Calculations on a surface O atom (bonded to Si, and to Si of the adsorbate; 0.9 Å below the adsorbate-free surface's top heavy atom) beside reacted SiF4 (split into F3Si (on O) and F (on Si)) on dehydrated a-SiO₂ (strained, exposed Si sites, 1.4 free OH nm⁻²) (surface coverage 0.69 nm⁻²) with r²SCAN on r²SCAN+rVV10 geometries (remark: one small patch, and a learned potential made the glass; the surface is metastable, as it has a lower form; other products may be lower) yield a Q_Bader of O (ground state) of -1.62 e and a final-state Bader charge of O, including the core-hole charge of -0.89 e.

With GGA-PBEsol, we obtain for zinc blende GaN doped with Hf on 18.8% of cation sites, charge-compensated by cation vacancies on 6.25% of cation sites (fully relaxed Ga₃₆Hf₉N₄₈ supercell, one special quasi-random structure) (remark: not checked against measurements) a total energy difference with respect to the wurtzite phase of 44.6 meV per formula unit.

With transition-state theory on HSE06-D3(BJ)//r²SCAN+rVV10, we obtain for the reaction SiH3CH3(g) → SiH2CH3* + H* (dissociative adsorption) at the two atoms of one dimer (bare Si and bare Si) on clean Si(001)-(2×1) with one Ga atom in the nearest equivalent top-layer site not bonded to the reaction site (surface cell area 2.36 nm²) (remark: r2SCAN+rVV10 missed its lab check on barriers) a log10 of the rate constant in s⁻¹ from the adsorbed state at 800 °C of 10.8 and a log10 of the rate constant in s⁻¹ from the adsorbed state at 1000 °C of 11.0.

With rev-vdW-DF2, we obtain for OH overlayer on Rh(211) (1.07 nm² surface supercell) (remark: the surface itself rearranges; at best metastable in rev-vdW-DF2) an average formation energy per adsorbed species at 17.8 per square nanometre, relative to H₂O and H₂ in the gas phase of 0.18 eV.

With CCSD(T)//ωB97X-D3(BJ), we obtain for the gas-phase ion-pair formation e⁻ + InMe(SiH3) → InMe⁺ + SiH3⁻ + e⁻ (remark: not checked against measurements) an E_th (thermochemical, 0 K) of 7.06 eV.

Calculations on the reaction Hf(NMe2)4 → HfC8H24N4(H)* (in which the surface's O-H bond parts, with what it took from the surface in brackets; Hf(NMe2)4 = tetrakis(dimethylamido)hafnium) at a full inhibitor layer of iodoethane (bound by EtI → C2H5* + I*; 1.7 per nm²) on a-HfO₂ with a surface OH coverage of 6.7 per nm² (1.19 nm² surface unit cell) with r²SCAN+rVV10 (remark: not checked against measurements; one patch of a glass that a learned potential made; other bonds change too) yield a reaction energy with the products still adsorbed, referenced to the separated reactants of -2.11 eV.

With r²SCAN+rVV10//rev-vdW-DF2, we obtain for *CH₃NCH₂ → *CH₃NCH + *H over Mo(321) (remark: the same calculation in rev-vdW-DF2 missed its lab check) an activation energy (E_a) relative to the adsorbed reactant state of 0.52 eV and a saddle-point energy with respect to the gaseous reactant of -2.42 eV.

Calculations on the elementary step TiBr₄* + * → TiBr₃* + Br* on C54-TiSi₂(111) with Si termination with harmonic transition-state theory on RPBE//rev-vdW-DF2 yield a log10 of the reverse reaction rate per site in s⁻¹ at unit coverages and 300 °C of 8.3 and a log10 of the reaction probability per gas-surface collision at 300 °C of -10.9.

Calculations on an O atom (bonded to 2 In and 2 Ga at 1.91 to 2.26 Å) in amorphous oxide with a metal composition of In:Ga:Zn = 2:2:1 (quenched structure 3, no defects) with LAK on r²SCAN geometries (remark: such values missed their lab check; a learned potential made the glass) yield a ¹⁷O quadrupolar coupling constant C_Q of -2.31 MHz.

With r²SCAN+rVV10, we obtain for monoclinic (P21/c) Hf0.5Zr0.5O2 with Sn on 6.25% of the cation sites (clamped to the polar phase's (111) plane at 0% biaxial strain, in its own lowest orientation, one quasi-random Hf15Zr15Sn2O64 cell) (remark: not checked against measurements; the monoclinic phase is strongly distorted) an average clamped static dielectric constant of 24.9, a clamped out-of-plane static permittivity, long axis ≈55° and twofold axis ≈55° from the film normal, normal within its acute angle of 21.1, a ⟨ε_∞⟩ of 4.68, a lowest principal clamped static permittivity ε^S of 15.8, an intermediate principal static κ at fixed strain of 23.1 and a largest principal static ε_r at constant strain of 35.8.

With HSE06 on r²SCAN geometries, we obtain for an H atom (neighbours Zn at 1.65 Å (which has 4 O), Zn at 2.11 Å (3 O), In at 2.25 Å (3 O); nearest O at 2.65 and 2.71 Å) at an O vacancy holding one H (charge 0; as H on metal; the missing O was bonded to 1 In and 3 Zn; nearest metals In at 1.6 Å, Zn at 2.2 Å, Zn at 2.3 Å, Zn at 3.0 Å and In at 3.2 Å) in InGaZnO₄ in the amorphous state (remark: a learned potential made the glass; it may ionize in a larger cell; this form is never the stable one in HSE06) a s contribution to the local spin moment in the PAW sphere of 0.041 electrons.

Calculations on an O atom (bonded to 1 Ga and 3 Zn; 2.64 Å from the defect) at an O vacancy holding one H (charge +1; as H on metal; the missing O was bonded to 2 In and 2 Zn; nearest metals Zn at 1.8 Å, Zn at 1.9 Å, In at 2.2 Å, In at 2.6 Å and Ga at 3.4 Å) in amorphous In-Ga-Zn oxide (In:Ga:Zn = 2:1:2) with LAK on r²SCAN geometries (remark: such values missed their lab check; a learned potential made the glass; the sign means little, as η is near 1) yield a ¹⁷O quadrupolar coupling constant C_Q of 2.07 MHz.

With transition-state theory on rev-vdW-DF2//r²SCAN+rVV10, we obtain for the reaction O-[C3H9Si]* + MoCl5 → O-MoCl4* + [C3H9Si]Cl at a full inhibitor layer of (dimethylamino)trimethylsilane (bound by SiMe3(NMe2) + H* → SiC3H9* + C2H7N; 2.0 per nm²) on β-Si₃N₄(0001) surface with OH and NH densities of 6.0 and 6.0 nm⁻², respectively (A = 1.50 nm², P = 10 Pa) (remark: not checked against measurements; from a constrained structure, not a true saddle; the slab has a lower form; with estimated vibrations) a log k (base 10, k in s⁻¹) for the surface reaction from the adsorbed state at 400 °C of -2.8.

Calculations on the gas-phase dissociative ionization e⁻ + SnMe3(iPr) → SnMe2(iPr)⁺ + CH3 + 2 e⁻ with r²SCAN-D4//ωB97X-D3(BJ) (remark: not checked against measurements) yield an E_th (thermochemical, 0 K) of 8.96 eV.

With r²SCAN+rVV10, we obtain for the reaction Si2Cl6(g) → SiCl3* + SiCl3* (dissociative adsorption) at two bonded surface atoms (bare Si and bare Si) on Si(110) slab with the remaining surface sites capped by H atoms (1.25 nm² surface cell) a zero-point correction to the reaction energy (from the separated reactants to the product) of 0.05 eV.

Calculations on NTi in #225 (uniaxial strain ⊥ (111), zero transverse strain) with r²SCAN (remark: past the first instability in r2SCAN) yield an effective elastic modulus of the slowest sound wave at tensile strain ε = 15% of 46.3 GPa, an effective elastic modulus of the slowest sound wave at tensile strain ε = 24% of -41.0 GPa and an effective elastic modulus of the slowest sound wave at tensile strain ε = 36% of -124.0 GPa.